Simulation summary

compound	system	functional	shortest bond length Ta-F [Å]	longest bond length Ta-F [Å]	bond length Ta-O (to the surface) [Å]	height above the adsorbate-free surface's top heavy atom [Å]
α-cristobalite SiO<sub>2</sub>(101) with 4.9 Q³ silanols/nm²	Ta atom (bonded to 5 F, and to O of the surface) of intact adsorbed TaF5, coverage = 0.61/nm2	r²SCAN+rVV10	1.84	1.91	2.22	2.1